DFT results

Compound	Symmetry	Method	Nearest-neighbour spacing d(As–As) [Å]	Closest Li–As contact distance [Å]	Closest In–As contact distance [Å]	Closest K–As contact distance [Å]
As2InKLi	C2/m, No. 12	r2SCAN+rVV10	2.50	2.57	2.62	3.27